Simulation summary

pristine tungsten (110) substrate, O atom (bonded to C, and to 2 W of the surface) of intact adsorbed HCOOH, at a coverage of 0.88/nm² / RPBE ΔSCF on r²SCAN+rVV10 geometries (remark: not checked against measurements) / O 1s binding energy shift relative to O bonded to C in gas-phase HCOOH (work function of the adsorbate-free surface added) -2.47 eV
a shorted capacitor of polar (Pca21) Hf0.5Zr0.5O2 (001) between W(110) electrodes, 8 cation planes thick, ordered alloy, bcc W strained to fit the film, abrupt single-domain model, polarization counted from cubic fluorite, with 1/6 O removed for each outermost cation at its top interface, polarized away from the top interface, planes counted from the interface that the polarization points away from / r²SCAN+rVV10 (remark: not checked against measurements) / average cation Bader charge in cation layer 1 2.40 e / average cation Bader charge in cation layer 2 2.67 e / average cation Bader charge in cation layer 3 2.67 e / average cation Bader charge in cation layer 4 2.67 e / average cation Bader charge in cation layer 5 2.67 e / average cation Bader charge in cation layer 6 2.67 e
InGaZnO<sub>4</sub> quenched into the amorphous state at 270 K ps⁻¹, O atom (bonded to 2 Ga and 1 Zn; 3.47 Å from the defect) at an O vacancy (charge 0; the missing O was bonded to 2 In, 1 Ga and 1 Zn; nearest metals Ga at 1.6 Å, In at 1.9 Å, Zn at 2.0 Å, In at 2.3 Å and In at 3.6 Å) / HSE06 on r²SCAN geometries (remark: such values missed their lab check; a learned potential made the glass) / nuclear quadrupole coupling constant C_Q of ¹⁷O 5.45 MHz
alpha-stannous oxide, substitutional iron on the tin site, each chemical potential set to the energy per atom of the pure element / r²SCAN+rVV10 with HSE06 band edges (remark: an unsure finite-size correction; not checked against measurements) / formation energy ΔE<sub>f</sub> with the Fermi level at the center of the bandgap 0.74 eV / most stable charge state with the Fermi level at midgap 0.00 e